Calculated properties

Q: What does r2SCAN+U give for triclinic Co2TaO5 (P-1)?
A: The crystallographic density D_x is 7.19 g/cm3.

Task: estimate the r2SCAN+rVV10 result for monoclinic In2HfGeTe6 (P21/m).
Answer: crystallographic density D_x 6.62 g/cm3, energy relative to competing phases 38 meV per atom, E_coh 3.59 eV/atom and Fermi-level density of states 0.16 per eV per atom

Task: estimate the DFT-r2SCAN result for monoclinic BiCu(CO3)2 (P21).
Answer: crystallographic density D_x 5.09 g/cm3, energy relative to competing phases 44 meV per atom and E_coh 5.09 eV/atom

Task: estimate the r2SCAN+rVV10 result for rhombohedral As4Te4ICl3 (R3m).
Answer: crystallographic density D_x 5.02 g/cm3, energy relative to competing phases 12 meV per atom and E_coh 2.63 eV/atom

Q: What does r2SCAN+rVV10 give for cubic SnRu2Se4 (Fd-3m)?
A: The crystallographic density D_x is 6.84 g/cm3, the energy relative to competing phases is 214 meV per atom, the E_coh is 4.24 eV/atom and the Fermi-level density of states is 0.43 per eV per atom.

Task: estimate the DFT-r2SCAN result for orthorhombic RbAlSiTe4 (I222).
Answer: crystallographic density D_x 3.95 g/cm3, energy relative to competing phases -15 meV per atom and E_coh 3.22 eV/atom

Task: estimate the DFT-r2SCAN result for hexagonal CrHf3N5 (P-6m2).
Answer: crystallographic density D_x 9.32 g/cm3, energy relative to competing phases 304 meV per atom and E_coh 6.51 eV/atom

Task: estimate the DFT-r2SCAN result for rhombohedral Ni3BeSi4 (R-3m).
Answer: crystallographic density D_x 5.21 g/cm3, energy relative to competing phases 6 meV per atom, E_coh 4.98 eV/atom and Fermi-level density of states 0.26 per eV per atom

Q: What does DFT-r2SCAN give for Mn3C (P6322)?
A: The crystallographic density D_x is 6.26 g/cm3, the energy relative to competing phases is 60 meV per atom, the E_coh is 4.34 eV/atom and the Fermi-level density of states is 0.73 per eV per atom.
Experimentally, Mn3C (Pnma) has a density of 7.53 g/cm³ (X-ray).

Q: What does r2SCAN+rVV10 give for monoclinic Mo3As5 (Pm)?
A: The crystallographic density D_x is 7.90 g/cm3, the energy relative to competing phases is 58 meV per atom, the E_coh is 4.42 eV/atom and the Fermi-level density of states is 0.37 per eV per atom.

Task: estimate the rev-vdW-DF2 result for CdI2-type TiTe2.
Answer: crystallographic density D_x 6.32 g/cm3, energy relative to competing phases -29 meV per atom and Fermi-level density of states 0.51 per eV per atom
In experiments on TiTe2 (P-3m1), the density is 6.24 g/cm³.

Task: estimate the r2SCAN+U result for triclinic Fe21Ti9O40 (P1).
Answer: crystallographic density D_x 4.77 g/cm3 and energy relative to competing phases 10 meV per atom

Task: estimate the DFT-r2SCAN result for tetragonal HfGa (P4/mmm) (NM calculation).
Answer: crystallographic density D_x 11.42 g/cm3, E_coh 5.04 eV/atom and Fermi-level density of states 0.545 per eV per atom

Q: What does r2SCAN+U give for monoclinic KV4O8(PO4)·4H2O (P2/c)?
A: The crystallographic density D_x is 2.68 g/cm3 and the energy relative to competing phases is 60 meV per atom.

Q: What does DFT-r2SCAN give for WRuIr2Pt (P21/m)?
A: The crystallographic density D_x is 19.84 g/cm3, the energy relative to competing phases is 107 meV per atom, the E_coh is 7.04 eV/atom and the Fermi-level density of states is 0.82 per eV per atom.

Q: What does r2SCAN+U give for triclinic BaCoPtO4 (P-1)?
A: The crystallographic density D_x is 7.71 g/cm3 and the energy relative to competing phases is 63 meV per atom.

Q: What does DFT-r2SCAN give for rhombohedral Sc2Ti3Co3Pd12 (R-3m)?
A: The crystallographic density D_x is 9.58 g/cm3, the E_coh is 4.89 eV/atom and the Fermi-level density of states is 0.28 per eV per atom.

Q: What does r2SCAN+rVV10 give for hexagonal W3O4Se2 (P63/m)?
A: The crystallographic density D_x is 9.28 g/cm3 and the E_coh is 6.24 eV/atom.

Task: estimate the DFT-r2SCAN result for wolframite-type InVO4.
Answer: crystallographic density D_x 5.79 g/cm3, energy relative to competing phases 56 meV per atom and E_coh 5.28 eV/atom
As measured, InVO4 (phase not stated) has a density of 4.61 g/cm³ (crystalline phase).

Q: What does DFT-r2SCAN give for CuF2 (I41/amd)?
A: The crystallographic density D_x is 4.52 g/cm3 and the E_coh is 3.63 eV/atom.
Measurements on CuF2 (P21/c) find a density of 4.85 g/cm³ and a cohesive energy of 3.55 eV per atom (heats of formation).

Task: estimate the DFT-r2SCAN result for tetragonal MnRhAuAl2 (I4mm).
Answer: crystallographic density D_x 9.29 g/cm3, energy relative to competing phases 105 meV per atom, E_coh 4.47 eV/atom and Fermi-level density of states 0.57 per eV per atom

Q: What does r2SCAN+rVV10 give for monoclinic FeHfZrS5 (C2/m)?
A: The crystallographic density D_x is 4.94 g/cm3, the energy relative to competing phases is 32 meV per atom and the E_coh is 5.57 eV/atom.

Q: What does DFT-r2SCAN give for tetragonal SrSiF6 (P42/mcm)?
A: The crystallographic density D_x is 3.80 g/cm3 and the E_coh is 5.22 eV/atom.

Task: estimate the r2SCAN+rVV10 result for tetragonal BaMgGeTe4 (I-4).
Answer: crystallographic density D_x 4.90 g/cm3, energy relative to competing phases 50 meV per atom and E_coh 3.50 eV/atom

Q: What does DFT-r2SCAN give for Fe4C (P312)?
A: The crystallographic density D_x is 7.37 g/cm3, the E_coh is 5.09 eV/atom and the Fermi-level density of states is 0.72 per eV per atom.

Q: What does r2SCAN+U give for monoclinic Mn2AlO2F3 (P21)?
A: The crystallographic density D_x is 3.91 g/cm3 and the energy relative to competing phases is 46 meV per atom.

Q: What does DFT-r2SCAN give for tetragonal Hf3O5 (I-4m2)?
A: The crystallographic density D_x is 10.71 g/cm3, the energy relative to competing phases is 194 meV per atom and the E_coh is 7.54 eV/atom.

Q: What does DFT-PBEsol give for rhombohedral La2Rh3Ge (R-3m)?
A: The crystallographic density D_x is 9.93 g/cm3, the energy relative to competing phases is -25 meV per atom and the Fermi-level density of states is 0.51 per eV per atom.

Task: estimate the r2SCAN+rVV10 result for orthorhombic WOSe (Imm2).
Answer: crystallographic density D_x 9.38 g/cm3, energy relative to competing phases 113 meV per atom and E_coh 5.92 eV/atom

Task: estimate the DFT-r2SCAN result for monoclinic NbO2 (P21/c) (NM calculation).
Answer: crystallographic density D_x 5.90 g/cm3 and E_coh 6.83 eV/atom
Measurements on NbO2 (tetragonal, I41/a) find a density of 5.9 g/cm³ (theoretical density) and a cohesive energy of 6.9272 eV per atom (0 K).

Q: What does DFT-r2SCAN give for LuAl3O6 (Pbca)?
A: The crystallographic density D_x is 5.40 g/cm3, the energy relative to competing phases is 73 meV per atom and the E_coh is 6.62 eV/atom.

Q: What does DFT-r2SCAN give for rhombohedral Sc2Co3Ni5 (R-3m)?
A: The crystallographic density D_x is 7.45 g/cm3, the energy relative to competing phases is 193 meV per atom, the E_coh is 4.66 eV/atom and the Fermi-level density of states is 0.61 per eV per atom.